Relaxed structures from a DFT study of Al on Sc's site next to Zr on Sc's site in Sc2O3 (Ia-3)

They can include metastable forms and reference structures, such as a clean host or a free molecule. Learned potentials proposed many of the starting structures, and made any amorphous part.

A periodic cell (AlO96Sc62Zr, charge +1), relaxed in HSE06:
160
Lattice="0 9.8249 9.8249 -9.8249 -9.8249 0 0 -9.8249 9.8249" pbc="T T T"
O -1.515 -1.168 1.072
O -3.839 -3.411 1.168
O -6.077 -5.98 1.474
Sc -7.402 -7.362 2.484
Sc -4.559 -4.886 2.474
Sc -2.451 -2.453 2.459
Sc -0.356 0.001 2.452
O -8.66 -8.748 3.391
O -6.08 -3.851 3.391
O -3.745 -1.072 3.398
O -5.988 -8.305 3.738
O -3.843 -6.431 3.733
O -1.072 -1.514 3.748
O -8.31 -6.077 3.833
O -3.4 -3.748 3.844
O -1.519 1.169 3.848
Sc -4.917 -2.45 4.563
Sc -0.012 2.456 4.56
Sc -7.371 -9.47 4.921
Sc -2.456 -5.265 4.918
Sc -7.373 -4.555 4.916
Sc -2.463 -0.349 4.913
Sc -4.913 -7.369 5.267
Sc -0.003 -2.455 5.265
O -8.304 -10.989 5.985
O -3.395 -8.659 5.984
O -6.432 -6.077 5.978
O -1.514 -3.752 5.981
O -3.428 1.168 5.988
O -8.76 -8.307 6.076
O -1.077 -6.431 6.074
O -5.989 -3.394 6.076
O -3.857 -1.509 6.081
O -1.081 3.397 6.078
O -8.661 -13.658 6.433
O -6.078 -8.757 6.428
O -3.748 -5.985 6.428
O -8.663 -3.832 6.429
O -1.169 -1.067 6.43
Sc -2.442 2.463 7.347
Sc -7.371 -12.281 7.368
Sc -9.469 -9.827 7.368
Sc -4.558 -9.827 7.373
Sc -7.369 -7.367 7.37
Sc -2.453 -7.37 7.37
Sc -5.266 -4.913 7.369
Sc -0.332 -4.932 7.355
Sc -7.369 -2.458 7.366
Sc -2.453 -2.46 7.368
Sc -4.584 0 7.361
Sc -0.354 4.92 7.366
O -8.598 -15.9 8.202
O -6.075 -10.909 8.309
O -1.134 -8.758 8.305
O -8.664 -5.981 8.307
O -3.744 -3.843 8.308
O -6.077 -1.08 8.305
O -1.171 1.07 8.306
O -8.75 -11.343 8.659
O -3.83 -8.31 8.661
O -5.981 -6.432 8.658
O -1.059 -3.404 8.654
O -8.756 -1.485 8.658
O -3.844 1.537 8.669
O -1.068 6.432 8.659
O -6.432 -13.609 8.753
O -3.395 -10.995 8.759
O -8.31 -8.66 8.757
O -1.478 -6.082 8.757
O -6.431 -3.746 8.754
O -3.4 -1.151 8.751
O -1.526 3.747 8.754
Sc -9.794 -17.214 9.432
Sc -4.911 -12.29 9.472
Sc -9.82 -7.366 9.472
Sc -4.909 -2.46 9.473
Sc -7.418 -15.111 9.784
Sc -7.364 -10.18 9.828
Sc -2.447 -9.471 9.827
Sc -7.367 -5.267 9.825
Sc -2.448 -4.565 9.821
Sc -7.37 -0.35 9.792
Sc -2.424 0.333 9.82
Sc -2.444 5.281 9.809
Sc -9.823 -12.283 10.173
Sc -4.91 -7.372 10.179
Sc -9.822 -2.447 10.178
Zr -4.931 2.447 10.168
O -8.313 -13.582 10.879
O -6.428 -8.663 10.907
O -3.394 -6.08 10.891
O -8.308 -3.742 10.893
O -1.511 -1.164 10.894
O -6.408 1.185 10.889
O -3.433 3.72 10.865
O -8.756 -16.256 10.967
O -5.978 -11.347 10.994
O -1.056 -8.31 10.982
O -8.754 -6.433 10.991
O -3.842 -3.395 10.989
O -5.984 -1.501 10.988
O -1.07 1.515 10.997
O -8.655 -10.894 11.344
O -3.743 -8.758 11.343
O -6.079 -5.987 11.342
O -1.167 -3.84 11.34
O -8.654 -1.055 11.332
O -3.76 1.07 11.325
O -1.165 5.98 11.337
Sc -9.48 -14.729 12.275
Sc -7.37 -12.276 12.282
Sc -5.264 -9.826 12.291
Sc -7.366 -7.371 12.283
Sc -2.46 -7.367 12.28
Sc -9.468 -4.91 12.278
Sc -4.564 -4.916 12.281
Sc -7.372 -2.462 12.283
Sc -2.457 -2.46 12.28
Sc -5.271 -0.032 12.309
Sc -0.34 -0.003 12.295
Sc -2.423 2.449 12.313
O -1.17 -5.978 13.223
O -6.084 -3.853 13.23
O -3.749 -1.066 13.221
O -1.162 3.841 13.219
O -8.656 -8.759 13.258
O -8.758 -13.221 13.568
O -5.979 -8.306 13.603
O -3.857 -6.425 13.583
O -8.757 -3.4 13.576
O -1.071 -1.514 13.57
O -6.428 -10.984 13.68
O -8.304 -6.076 13.661
O -3.397 -3.743 13.667
O -6.429 -1.17 13.675
O -1.509 1.171 13.679
Sc -9.795 -7.355 14.41
Sc -4.914 -2.471 14.391
Sc -2.469 -5.261 14.731
Sc -2.455 -0.353 14.746
Sc -7.351 -9.435 14.77
Sc -7.384 -4.581 14.757
Sc -4.948 -7.353 15.134
Sc -0.002 -2.445 15.091
O -8.306 -10.963 15.806
O -1.518 -3.743 15.805
O -6.541 -6.128 15.916
O -5.977 -3.43 15.906
O -3.845 -1.519 15.904
O -8.663 -8.199 15.954
O -3.775 -5.98 16.261
O -1.157 -1.056 16.253
O -6.127 -8.665 16.367
Sc -9.432 -9.793 17.176
Al -7.385 -7.38 17.175
Sc -5.303 -4.927 17.192
Sc -2.457 -2.451 17.19
O -3.755 -3.855 18.135
O -8.192 -8.612 18.491
O -6.058 -6.558 18.453

A periodic cell (AlO96Sc62Zr, net moment 1 μB), relaxed in HSE06:
160
Lattice="0 9.8249 9.8249 -9.8249 -9.8249 0 0 -9.8249 9.8249" pbc="T T T"
O -1.522 -1.139 1.066
O -3.841 -3.394 1.166
O -6.075 -5.98 1.529
Sc -0.39 0.025 2.444
Sc -7.367 -7.365 2.459
Sc -4.556 -4.911 2.459
Sc -2.454 -2.454 2.46
O -8.68 -8.76 3.392
O -6.08 -3.846 3.397
O -3.747 -1.081 3.394
O -1.062 -1.492 3.741
O -5.989 -8.299 3.751
O -3.842 -6.432 3.751
O -8.329 -6.081 3.849
O -3.391 -3.748 3.842
O -1.602 1.202 3.75
Sc -0.019 2.435 4.516
Sc -4.913 -2.458 4.561
Sc -7.378 -9.462 4.918
Sc -2.454 -5.265 4.915
Sc -7.374 -4.563 4.912
Sc -2.47 -0.328 4.9
Sc -9.814 -12.289 5.258
Sc -4.913 -7.367 5.27
O -8.308 -10.991 5.98
O -3.395 -8.661 5.991
O -6.43 -6.08 5.983
O -1.516 -3.746 5.983
O -3.39 1.169 5.986
O -8.766 -8.31 6.072
O -1.072 -6.433 6.082
O -5.981 -3.4 6.078
O -3.844 -1.514 6.075
O -1.058 3.385 6.058
O -8.653 -13.674 6.42
O -6.079 -8.755 6.433
O -3.747 -5.983 6.435
O -8.658 -3.844 6.43
O -1.168 -1.065 6.422
Sc -7.377 -12.298 7.354
Sc -9.475 -9.829 7.366
Sc -4.56 -9.83 7.375
Sc -7.369 -7.372 7.368
Sc -2.452 -7.367 7.37
Sc -5.264 -4.912 7.373
Sc -0.342 -4.906 7.364
Sc -7.365 -2.452 7.366
Sc -2.456 -2.453 7.369
Sc -4.562 0.013 7.353
Sc -2.471 2.444 7.358
Sc -0.352 4.913 7.366
O -8.673 -15.807 8.331
O -6.079 -10.899 8.304
O -1.174 -8.757 8.341
O -8.658 -5.98 8.304
O -3.746 -3.851 8.331
O -6.077 -1.069 8.305
O -1.168 1.071 8.308
O -6.429 -13.575 8.748
O -8.754 -11.345 8.658
O -3.848 -8.311 8.68
O -5.975 -6.429 8.666
O -1.072 -3.401 8.668
O -8.755 -1.518 8.653
O -3.842 1.521 8.662
O -1.517 3.748 8.745
O -1.07 6.431 8.652
O -3.397 -10.985 8.762
O -8.308 -8.659 8.758
O -1.533 -6.076 8.755
O -6.43 -3.744 8.754
O -3.399 -1.168 8.761
Sc -4.914 -12.282 9.471
Sc -0.022 -7.353 9.496
Sc -4.916 -2.459 9.482
Sc -0.001 2.455 9.472
Sc -7.368 -15.091 9.828
Sc -7.361 -10.178 9.823
Sc -7.379 -5.26 9.806
Sc -2.45 -4.579 9.845
Sc -7.369 -0.344 9.818
Sc -2.46 0.354 9.822
Sc -2.456 5.267 9.823
Sc -2.47 -9.442 9.855
Sc -9.821 -12.283 10.177
Sc -4.883 -7.387 10.19
Sc -4.911 2.461 10.186
Sc -0.003 7.381 10.17
O -8.313 -13.574 10.893
O -6.392 -8.654 10.885
O -8.313 -3.735 10.881
O -1.527 -1.17 10.901
O -6.428 1.172 10.899
O -3.39 3.749 10.897
O -8.745 -16.258 10.995
O -5.976 -11.337 10.992
O -1.159 -8.202 11.041
O -8.739 -6.424 10.986
O -3.307 -6.136 11.001
O -3.871 -3.448 11.026
O -5.983 -1.498 10.986
O -1.066 1.516 10.991
O -8.659 -10.892 11.34
O -6.05 -5.976 11.321
O -1.172 -3.837 11.349
O -8.677 -1.04 11.322
O -3.744 1.068 11.347
O -1.165 5.993 11.337
O -3.691 -8.681 11.434
Sc -9.486 -14.758 12.274
Sc -7.368 -12.281 12.283
Sc -5.242 -9.813 12.292
Sc -7.361 -7.365 12.309
Al -2.412 -7.412 12.279
Sc -9.472 -4.906 12.277
Sc -2.457 -2.457 12.273
Sc -7.395 -2.418 12.272
Sc -5.269 0.009 12.28
Sc -0.353 0 12.282
Sc -2.454 2.458 12.284
Zr -4.561 -5.046 12.406
O -1.186 -6.076 13.117
O -6.068 -3.745 13.139
O -8.66 -8.755 13.222
O -3.748 -1.086 13.22
O -1.169 3.846 13.22
O -3.655 -6.613 13.5
O -8.764 -13.229 13.57
O -5.992 -8.332 13.564
O -8.747 -3.399 13.56
O -1.078 -1.525 13.572
O -6.427 -10.996 13.671
O -8.327 -6.085 13.66
O -3.405 -3.807 13.688
O -6.433 -1.141 13.673
O -1.518 1.162 13.67
Sc -4.927 -2.43 14.383
Sc -0.001 2.456 14.389
Sc -7.368 -9.478 14.746
Sc -2.401 -5.323 14.737
Sc -7.289 -4.599 14.681
Sc -2.455 -0.354 14.741
Sc -4.954 -7.302 15.034
Sc -9.822 -12.284 15.09
O -8.314 -10.993 15.808
O -1.512 -3.762 15.794
O -8.767 -8.316 15.913
O -6.483 -6.079 15.89
O -5.971 -3.402 15.88
O -3.845 -1.514 15.902
O -6.081 -8.747 16.246
O -3.749 -5.971 16.21
O -1.171 -1.071 16.256
Sc -9.482 -9.823 17.204
Sc -7.374 -7.376 17.214
Sc -5.272 -4.918 17.193
Sc -2.461 -2.46 17.194
O -3.746 -3.846 18.132
O -5.979 -6.431 18.506
O -8.333 -8.66 18.605

A periodic cell (AlO96Sc62Zr, charge -1), relaxed in HSE06:
160
Lattice="0 9.8249 9.8249 -9.8249 -9.8249 0 0 -9.8249 9.8249" pbc="T T T"
O -1.525 -1.141 1.066
O -3.843 -3.394 1.166
O -6.076 -5.979 1.535
Sc -0.391 0.022 2.446
Sc -7.367 -7.364 2.46
Sc -4.555 -4.911 2.459
Sc -2.453 -2.454 2.463
O -8.678 -8.76 3.391
O -6.08 -3.854 3.395
O -3.745 -1.087 3.393
O -1.057 -1.5 3.739
O -1.59 1.196 3.75
O -5.988 -8.295 3.75
O -3.847 -6.434 3.75
O -3.392 -3.752 3.841
O -8.326 -6.083 3.85
Sc -0.021 2.434 4.516
Sc -4.913 -2.46 4.559
Sc -7.378 -9.46 4.918
Sc -2.454 -5.268 4.916
Sc -7.375 -4.563 4.912
Sc -2.468 -0.329 4.906
Sc -9.794 -12.308 5.261
Sc -4.913 -7.368 5.27
O -8.303 -10.987 5.978
O -3.394 -8.662 5.988
O -6.432 -6.081 5.975
O -1.523 -3.75 5.98
O -3.362 1.153 6.001
O -8.767 -8.31 6.072
O -1.078 -6.435 6.085
O -5.983 -3.402 6.075
O -3.846 -1.519 6.071
O -1.057 3.386 6.059
O -6.078 -8.756 6.431
O -3.75 -5.986 6.432
O -8.66 -3.847 6.43
O -1.161 -1.072 6.424
O -8.678 -13.65 6.462
Sc -7.384 -12.31 7.34
Sc -4.562 0.027 7.339
Sc -9.475 -9.831 7.369
Sc -4.56 -9.832 7.374
Sc -7.37 -7.37 7.366
Sc -2.451 -7.364 7.371
Sc -5.265 -4.912 7.37
Sc -0.341 -4.9 7.368
Sc -7.362 -2.451 7.366
Sc -2.455 -2.454 7.37
Sc -2.481 2.438 7.35
Sc -0.356 4.909 7.367
O -8.681 -15.811 8.346
O -6.075 -10.895 8.307
O -1.177 -8.758 8.34
O -8.66 -5.982 8.299
O -3.749 -3.853 8.32
O -6.081 -1.064 8.297
O -1.163 1.071 8.315
O -5.973 -6.435 8.644
O -6.429 -13.575 8.749
O -8.752 -11.337 8.662
O -3.847 -8.314 8.674
O -6.431 -3.742 8.748
O -1.081 -3.399 8.676
O -8.756 -1.522 8.652
O -3.843 1.524 8.665
O -1.071 6.433 8.652
O -3.396 -10.986 8.762
O -8.304 -8.654 8.759
O -1.543 -6.079 8.761
O -3.396 -1.161 8.753
O -1.514 3.75 8.75
Sc -4.918 -12.281 9.468
Sc -9.817 -7.365 9.484
Sc -0.028 -7.351 9.499
Sc -4.908 -2.457 9.483
Sc -7.371 -15.093 9.828
Sc -7.355 -10.167 9.829
Sc -7.381 -5.256 9.803
Sc -7.368 -0.345 9.816
Sc -2.456 0.353 9.821
Sc -2.456 5.267 9.822
Sc -2.472 -9.443 9.856
Sc -2.468 -4.577 9.864
Sc -9.822 -12.279 10.175
Sc -4.881 -7.383 10.183
Sc -4.911 2.461 10.189
Sc -0.003 7.381 10.17
O -8.313 -13.575 10.893
O -6.376 -8.648 10.888
O -8.318 -3.726 10.875
O -1.518 -1.165 10.9
O -6.429 1.176 10.899
O -3.391 3.749 10.897
O -8.746 -16.259 11
O -5.978 -11.343 10.99
O -1.156 -8.205 11.043
O -8.732 -6.408 10.992
O -3.306 -6.145 11.019
O -3.848 -3.403 10.997
O -5.986 -1.483 10.98
O -1.063 1.52 10.996
O -8.654 -10.891 11.344
O -6.04 -5.954 11.256
O -8.682 -1.031 11.315
O -3.743 1.067 11.347
O -1.169 5.994 11.335
O -3.686 -8.691 11.427
O -1.166 -3.838 11.352
Sc -9.486 -14.758 12.275
Sc -7.367 -12.283 12.282
Sc -5.24 -9.817 12.287
Al -2.408 -7.41 12.277
Sc -9.477 -4.906 12.281
Sc -2.468 -2.467 12.26
Sc -7.402 -2.408 12.275
Sc -5.269 0.008 12.277
Sc -0.339 0.007 12.289
Sc -2.453 2.457 12.285
Sc -7.287 -7.295 12.373
Zr -4.611 -5.097 12.474
O -1.173 -6.077 13.12
O -6.044 -3.688 13.094
O -8.653 -8.75 13.238
O -3.746 -1.083 13.219
O -1.185 3.848 13.216
O -3.619 -6.643 13.515
O -8.764 -13.231 13.571
O -5.979 -8.392 13.571
O -8.732 -3.401 13.555
O -1.073 -1.522 13.574
O -6.432 -11.018 13.674
O -8.378 -6.083 13.675
O -3.402 -3.816 13.683
O -6.433 -1.127 13.673
O -1.523 1.161 13.668
Sc -4.923 -2.429 14.376
Sc -0.001 2.451 14.392
Sc -7.18 -4.666 14.601
Sc -7.368 -9.487 14.746
Sc -2.407 -5.328 14.738
Sc -2.452 -0.357 14.736
Sc -5.01 -7.226 14.984
Sc 0 -2.46 15.089
O -8.319 -10.999 15.809
O -1.514 -3.762 15.796
O -8.775 -8.324 15.923
O -6.519 -6.072 15.948
O -5.963 -3.404 15.871
O -3.842 -1.512 15.902
O -6.092 -8.743 16.25
O -3.753 -5.969 16.219
O -1.172 -1.073 16.258
Sc -9.484 -9.825 17.206
Sc -7.375 -7.387 17.226
Sc -5.279 -4.919 17.193
Sc -2.464 -2.462 17.192
O -3.746 -3.844 18.135
O -5.98 -6.434 18.523
O -8.345 -8.665 18.617

A periodic cell (AlO96Sc62Zr, charge +1), relaxed in DD-r2SCAN (23.5% exact exchange):
160
Lattice="0 9.7988 9.7988 -9.7988 -9.7988 0 0 -9.7988 9.7988" pbc="T T T"
O -1.512 -1.166 1.068
O -3.83 -3.401 1.165
O -6.063 -5.962 1.469
Sc -0.354 0.001 2.446
Sc -7.383 -7.342 2.476
Sc -4.55 -4.873 2.467
Sc -2.445 -2.447 2.452
O -8.637 -8.725 3.382
O -6.066 -3.841 3.382
O -3.735 -1.069 3.389
O -5.972 -8.281 3.727
O -3.835 -6.415 3.722
O -1.068 -1.511 3.738
O -8.289 -6.06 3.824
O -3.392 -3.738 3.835
O -1.516 1.166 3.839
Sc -0.012 2.45 4.55
Sc -4.904 -2.444 4.553
Sc -7.352 -9.447 4.907
Sc -2.45 -5.25 4.905
Sc -7.354 -4.545 4.903
Sc -2.457 -0.346 4.9
Sc -0.003 -2.448 5.249
Sc -4.9 -7.349 5.25
O -8.282 -10.961 5.968
O -3.386 -8.636 5.968
O -6.416 -6.062 5.961
O -1.51 -3.742 5.964
O -3.42 1.165 5.97
O -8.738 -8.284 6.06
O -1.074 -6.415 6.058
O -5.973 -3.385 6.061
O -3.848 -1.506 6.066
O -1.078 3.388 6.061
O -8.637 -13.622 6.416
O -6.063 -8.734 6.411
O -3.738 -5.968 6.411
O -8.64 -3.823 6.412
O -1.167 -1.063 6.413
Sc -7.351 -12.248 7.348
Sc -9.446 -9.801 7.348
Sc -7.35 -7.348 7.35
Sc -5.251 -4.9 7.35
Sc -0.329 -4.92 7.335
Sc -7.35 -2.451 7.347
Sc -2.447 -2.454 7.348
Sc -4.574 0 7.341
Sc -2.435 2.455 7.326
Sc -0.351 4.906 7.346
Sc -4.548 -9.801 7.353
Sc -2.446 -7.35 7.351
O -8.575 -15.859 8.177
O -6.06 -10.879 8.287
O -1.132 -8.736 8.282
O -8.641 -5.964 8.284
O -3.734 -3.834 8.285
O -6.061 -1.076 8.282
O -1.168 1.066 8.283
O -8.728 -11.314 8.635
O -3.821 -8.287 8.637
O -5.965 -6.415 8.635
O -1.055 -3.395 8.631
O -8.735 -1.481 8.634
O -3.834 1.532 8.644
O -1.065 6.415 8.635
O -6.416 -13.572 8.73
O -3.386 -10.967 8.737
O -8.287 -8.637 8.734
O -1.474 -6.067 8.734
O -6.415 -3.736 8.732
O -3.391 -1.149 8.728
O -1.523 3.736 8.731
Sc -9.768 -17.169 9.409
Sc -4.898 -12.257 9.449
Sc -9.795 -7.347 9.449
Sc -4.897 -2.453 9.45
Sc -7.4 -15.068 9.756
Sc -7.345 -10.15 9.801
Sc -2.441 -9.448 9.8
Sc -7.348 -5.251 9.799
Sc -2.442 -4.556 9.795
Sc -7.352 -0.346 9.766
Sc -2.418 0.329 9.794
Sc -2.438 5.264 9.784
Sc -9.797 -12.25 10.143
Sc -9.796 -2.44 10.148
Zr -4.919 2.441 10.137
Sc -4.897 -7.352 10.15
O -8.29 -13.545 10.849
O -3.422 3.71 10.836
O -8.733 -16.213 10.937
O -6.412 -8.64 10.877
O -3.385 -6.064 10.862
O -8.286 -3.732 10.863
O -1.508 -1.161 10.865
O -6.393 1.181 10.86
O -5.962 -11.318 10.966
O -1.053 -8.287 10.953
O -8.732 -6.417 10.962
O -3.833 -3.386 10.96
O -5.968 -1.497 10.959
O -1.067 1.511 10.968
O -8.633 -10.864 11.314
O -3.733 -8.736 11.314
O -6.063 -5.971 11.312
O -1.165 -3.831 11.31
O -8.631 -1.051 11.302
O -3.75 1.066 11.294
O -1.163 5.963 11.307
Sc -9.458 -14.691 12.242
Sc -7.351 -12.243 12.25
Sc -2.454 -7.348 12.248
Sc -9.445 -4.897 12.245
Sc -4.554 -4.903 12.248
Sc -2.45 -2.453 12.247
Sc -5.248 -9.8 12.258
Sc -7.347 -7.352 12.251
Sc -7.353 -2.455 12.25
Sc -5.255 -0.031 12.276
Sc -0.337 -0.003 12.263
Sc -2.417 2.443 12.279
O -8.632 -8.737 13.223
O -1.168 -5.961 13.187
O -6.068 -3.843 13.195
O -3.739 -1.063 13.185
O -1.16 3.831 13.184
O -8.736 -13.185 13.532
O -3.848 -6.409 13.547
O -8.734 -3.39 13.54
O -1.068 -1.51 13.534
O -6.412 -10.955 13.645
O -5.963 -8.284 13.567
O -8.282 -6.061 13.625
O -3.388 -3.733 13.631
O -6.412 -1.167 13.639
O -1.506 1.168 13.643
Sc -9.769 -7.336 14.374
Sc -4.901 -2.464 14.355
Sc -7.331 -9.411 14.732
Sc -2.463 -5.245 14.693
Sc -7.365 -4.572 14.718
Sc -2.449 -0.35 14.706
Sc -0.003 -2.438 15.048
Sc -4.937 -7.332 15.091
O -8.283 -10.934 15.763
O -1.515 -3.733 15.762
O -8.638 -8.174 15.914
O -6.526 -6.113 15.874
O -5.96 -3.42 15.864
O -3.836 -1.515 15.862
O -3.765 -5.964 16.219
O -1.154 -1.052 16.21
O -6.112 -8.64 16.326
Sc -9.409 -9.765 17.129
Al -7.366 -7.36 17.129
Sc -5.287 -4.915 17.147
Sc -2.45 -2.445 17.145
O -3.745 -3.846 18.086
O -8.167 -8.588 18.44
O -6.045 -6.54 18.401

A periodic cell (AlO96Sc62Zr, net moment 1 μB), relaxed in DD-r2SCAN (23.5% exact exchange):
160
Lattice="0 9.7988 9.7988 -9.7988 -9.7988 0 0 -9.7988 9.7988" pbc="T T T"
O -1.519 -1.137 1.062
O -3.831 -3.385 1.163
O -6.06 -5.963 1.525
Sc -0.388 0.026 2.436
Sc -7.348 -7.345 2.452
Sc -4.546 -4.897 2.453
Sc -2.447 -2.447 2.453
O -8.657 -8.737 3.382
O -6.064 -3.836 3.387
O -3.737 -1.077 3.384
O -5.972 -8.276 3.741
O -3.833 -6.415 3.741
O -1.059 -1.488 3.731
O -1.599 1.199 3.739
O -8.307 -6.066 3.84
O -3.381 -3.737 3.833
Sc -0.02 2.427 4.506
Sc -4.9 -2.451 4.55
Sc -7.359 -9.439 4.905
Sc -2.448 -5.249 4.902
Sc -7.354 -4.553 4.899
Sc -2.464 -0.324 4.886
Sc -9.789 -12.256 5.242
Sc -4.9 -7.348 5.254
O -8.286 -10.962 5.963
O -3.386 -8.637 5.974
O -6.414 -6.064 5.966
O -1.513 -3.735 5.966
O -3.384 1.168 5.967
O -1.054 3.376 6.042
O -8.744 -8.287 6.056
O -1.069 -6.416 6.066
O -5.964 -3.39 6.062
O -3.835 -1.509 6.059
O -8.629 -13.641 6.401
O -6.063 -8.733 6.417
O -3.736 -5.967 6.418
O -8.635 -3.834 6.413
O -1.166 -1.061 6.405
Sc -7.357 -12.265 7.334
Sc -9.453 -9.803 7.346
Sc -7.35 -7.352 7.348
Sc -0.34 -4.894 7.346
Sc -7.345 -2.445 7.346
Sc -4.553 0.013 7.334
Sc -2.465 2.439 7.338
Sc -0.349 4.9 7.346
Sc -4.551 -9.804 7.356
Sc -2.446 -7.348 7.35
Sc -5.248 -4.899 7.353
Sc -2.45 -2.447 7.35
O -8.65 -15.764 8.309
O -6.064 -10.87 8.281
O -1.171 -8.735 8.319
O -8.635 -5.963 8.282
O -3.736 -3.842 8.308
O -6.061 -1.065 8.282
O -1.166 1.067 8.285
O -8.732 -11.316 8.634
O -5.958 -6.413 8.643
O -1.07 -3.393 8.646
O -8.732 -1.514 8.629
O -3.833 1.518 8.638
O -1.066 6.415 8.629
O -6.413 -13.538 8.726
O -3.388 -10.956 8.74
O -8.286 -8.636 8.735
O -3.838 -8.289 8.656
O -1.53 -6.06 8.733
O -6.413 -3.734 8.731
O -3.39 -1.165 8.738
O -1.514 3.738 8.722
Sc -4.901 -12.249 9.448
Sc -0.002 2.448 9.447
Sc -0.023 -7.334 9.474
Sc -4.902 -2.453 9.461
Sc -7.349 -15.049 9.802
Sc -7.342 -10.15 9.797
Sc -2.465 -9.419 9.829
Sc -7.359 -5.243 9.779
Sc -2.447 -4.57 9.821
Sc -7.349 -0.341 9.792
Sc -2.454 0.351 9.796
Sc -2.449 5.251 9.797
Sc -9.797 -12.25 10.148
Sc -0.004 7.362 10.141
Sc -4.869 -7.366 10.161
Sc -4.898 2.455 10.156
O -8.292 -13.538 10.864
O -6.377 -8.632 10.855
O -8.291 -3.725 10.852
O -1.525 -1.168 10.871
O -6.412 1.17 10.869
O -3.381 3.739 10.867
O -8.723 -16.215 10.966
O -5.96 -11.307 10.963
O -1.158 -8.178 11.013
O -8.719 -6.408 10.956
O -3.297 -6.123 10.975
O -3.863 -3.437 10.998
O -5.967 -1.494 10.958
O -1.063 1.512 10.962
O -8.637 -10.862 11.31
O -6.039 -5.962 11.289
O -1.17 -3.828 11.32
O -8.655 -1.035 11.291
O -3.734 1.065 11.318
O -1.163 5.977 11.307
O -3.681 -8.658 11.405
Sc -9.463 -14.719 12.241
Al -2.405 -7.393 12.247
Sc -9.449 -4.893 12.245
Sc -2.453 -2.452 12.241
Sc -7.377 -2.409 12.24
Sc -5.253 0.009 12.247
Sc -0.352 -0.001 12.25
Sc -7.349 -12.248 12.25
Sc -5.226 -9.786 12.258
Sc -7.346 -7.349 12.271
Sc -2.447 2.452 12.251
Zr -4.557 -5.039 12.381
O -1.183 -6.062 13.079
O -6.056 -3.732 13.106
O -8.638 -8.733 13.185
O -3.738 -1.082 13.184
O -1.165 3.837 13.184
O -8.742 -13.193 13.534
O -5.977 -8.307 13.526
O -3.638 -6.603 13.467
O -8.726 -3.389 13.524
O -1.076 -1.522 13.535
O -6.411 -10.966 13.635
O -8.303 -6.069 13.623
O -6.418 -1.137 13.637
O -1.515 1.16 13.635
O -3.396 -3.797 13.655
Sc -4.915 -2.422 14.347
Sc 0 2.45 14.353
Sc -7.273 -4.587 14.644
Sc -7.348 -9.453 14.706
Sc -2.392 -5.308 14.695
Sc -2.449 -0.351 14.701
Sc -9.796 -12.251 15.048
Sc -4.938 -7.283 14.99
O -8.291 -10.963 15.764
O -6.466 -6.063 15.846
O -1.508 -3.752 15.751
O -5.955 -3.392 15.84
O -8.744 -8.293 15.87
O -3.836 -1.51 15.861
O -6.066 -8.723 16.202
O -3.738 -5.953 16.167
O -1.169 -1.067 16.213
Sc -5.256 -4.905 17.147
Sc -2.455 -2.454 17.147
Sc -9.459 -9.797 17.158
Sc -7.355 -7.356 17.168
O -3.736 -3.837 18.084
O -5.962 -6.414 18.456
O -8.311 -8.636 18.556
